MACE-MPA-0 (machine-learned potential) run on TiSiO4 (space group C2) finished: lowest q = 0 optical phonon frequency ν_opt (minus sign if imaginary) = 35.11 cm-1
EAM (force field) run on Fe2PtNi2 (space group R-3m) finished: lowest q = 0 optical phonon frequency ν_opt (minus sign if imaginary) = 47.70 cm-1
GGA-PBE run on vacancy-ordered double perovskite cesium hexachlorotitanate, at 1.5 gigapascals finished: lowest q = 0 optical phonon frequency ν_opt (minus sign if imaginary) = 55.84 cm-1
GGA-PBE run on hexagonal hafnium nitride (space group P63/mmc, No. 194), (0001)-plane biaxial strain: -3%, cell clamped out of plane finished: lowest q = 0 optical phonon frequency ν_opt (minus sign if imaginary) = 139.8 cm-1
GGA-PBE run on B3 aluminum phosphide, +1.6% equibiaxial strain in (110) finished: lowest q = 0 optical phonon frequency ν_opt (minus sign if imaginary) = 409.6 cm-1, relative permittivity εr (electronic contribution, averaged over directions) = 8.209, static refractive index n(0) averaged over directions = 2.865 [expt.: unstrained AlP (sphalerite, F-43m): electronic permittivity = 7.5 (derived from refractive index measurements); unstrained AlP (zincblende, F-43m): refractive index = 3 (298 K)]
GGA-PBEsol run on tetragonal Al2 As3 Ga2 Sb1 (space group P-4m2, No. 115) finished: lowest q = 0 optical phonon frequency ν_opt (minus sign if imaginary) = 58.25 cm-1
PET-OMat-S (machine-learned potential) run on orthorhombic Ta1 W1 (space group Cmmm, No. 65), +2.4% equibiaxial strain in (001) finished: lowest q = 0 optical phonon frequency ν_opt (minus sign if imaginary) = 136.5 cm-1
r²SCAN run on Mo1 S2 Se2 W1, two-dimensional (2D) nanosheet, +1.6% uniaxial strain along the shortest lattice vector finished: lowest q = 0 optical phonon frequency ν_opt (minus sign if imaginary) = 117.0 cm-1
GGA-PBEsol run on NbH (space group I4/mmm), +1.5% biaxial strain in the (001) plane, other dimensions held finished: lowest q = 0 optical phonon frequency ν_opt (minus sign if imaginary) = -351.4 cm-1
GGA-PBEsol run on RhCuAl2 (space group P4/mmm), -2% biaxial strain in the (001) plane finished: lowest q = 0 optical phonon frequency ν_opt (minus sign if imaginary) = 133.4 cm-1
MACE-MPA-0 (machine-learned potential) run on Li2O (space group Fm-3m) finished: lowest q = 0 optical phonon frequency ν_opt (minus sign if imaginary) = 347.7 cm-1
GGA-PBEsol run on ordered In0.5Ga0.5Se, two-dimensional (2D) nanosheet, biaxial strain ε∥ = +2.4% finished: lowest q = 0 optical phonon frequency ν_opt (minus sign if imaginary) = 45.84 cm-1
SevenNet-0 (machine-learned potential) run on SnSiO4 (space group P2) finished: lowest q = 0 optical phonon frequency ν_opt (minus sign if imaginary) = 39.33 cm-1
SevenNet-0 (machine-learned potential) run on rhombohedral Ga1 In1 O6 Sc2 (space group R3, No. 146) finished: lowest q = 0 optical phonon frequency ν_opt (minus sign if imaginary) = 153.7 cm-1
GGA-PBEsol run on cubic Au1 Ni7 (space group Fm-3m, No. 225) finished: lowest q = 0 optical phonon frequency ν_opt (minus sign if imaginary) = 104.7 cm-1
r²SCAN run on hexagonal Pb1 Se2 Ta1 (space group P-6m2, No. 187), uniaxial [11-20] strain of -2% finished: lowest q = 0 optical phonon frequency ν_opt (minus sign if imaginary) = 21.79 cm-1